Computed values

r²SCAN+SOC predicts that a (11-20)-oriented AuGaZr surface in P6₃mc (4.4 Å thick film) (remark: doubtful) has a mean density of states in a window of roughly ±0.2 eV centred on EF of 0.797 states/eV per atom.
HISS predicts that a (10-10)-oriented Y₂Zn₃Zr surface in P-3m1 (4.2 Å thick film) has a mean density of states in a window of roughly ±0.2 eV centred on EF of 0.967 states/eV per atom.
r2SCAN gives a (110)-oriented Ga₆La₂Ni surface in Fm-3m (12.5 Å thick film) a mean density of states in a window of roughly ±0.2 eV centred on EF of 0.482 states/eV per atom.
PBEsol gives a film with its surfaces parallel to the (110) planes of PtSc₂Sn (thickness t ≈ 9 Å (ordered-cell indices), Y substitution at the outermost Sc sites) a mean density of states in a window of roughly ±0.2 eV centred on EF of 0.360 states/eV per atom.
r²SCAN+SOC gives a (11-20)-oriented Be₂Hf surface in P6/mmm (3.8 Å thick film) a mean density of states in a window of roughly ±0.2 eV centred on EF of 0.988 states/eV per atom.
PBEsol gives MoPd₈ in I4/mmm a mean density of states in a window of roughly ±0.2 eV centred on EF of 0.884 states/eV per atom.
HSE06 gives a (101)-oriented Pt₅WZn₄ surface in P4/mmm (11.0 Å thick film) a mean density of states in a window of roughly ±0.2 eV centred on EF of 0.323 states/eV per atom.
PBEsol gives a (010)-oriented ScZr₇ surface in Immm (9.8 Å thick film) a mean density of states in a window of roughly ±0.2 eV centred on EF of 1.316 states/eV per atom.